Simulation summary

compound & system & method & remark & net spin on the atom (in its Voronoi cell) [electrons] \\
\hline
Si & Ca in an interstitial position (Ca_i), charge +1, spin 1/2, about C3v symmetry, nucleus: Si with 4 Si at 2.34 to 2.49 Å and 1 Ca at 2.81 Å, 2.81 Å from the atom with the most spin, mean of 3 alike & DD-PBE0 on HSE06 geometries & probably depends on the cell's size & 0.022 \\
4H-SiC & complex formed by substitutional N on the C site and substitutional O on the C site (N_C–O_C), 4H polytype, charge 0, spin 1/2, on the hexagonal site of C and the quasi-cubic site of C, about Cs symmetry, nucleus: Si with 2 C at 1.87 Å and 1 Si at 2.47 Å, with the most spin & PBEsol on HSE06 geometries & this charge is never the stable one & 0.395 \\
beta-Si3N4 & complex formed by substitutional P on the Si site and the N vacancy (P_Si–V_N), charge -1, spin 1/2, on the N site with 3 Si at a mean 1.74 Å, about C1 symmetry, nucleus: Si with 4 N at 1.73 to 1.74 Å, 3.14 Å from the atom with the most spin & r2SCAN on HSE06 geometries & this charge is never the stable one & 0.010 \\
α-quartz SiO2 & substitutional Au on the Si site (Au_Si), charge +1, spin 1, about C1 symmetry, nucleus: Au with 4 O at 1.87 to 1.89 Å, part of the defect and with the most spin & DD-PBE0 on HSE06 geometries & - & 0.362 \\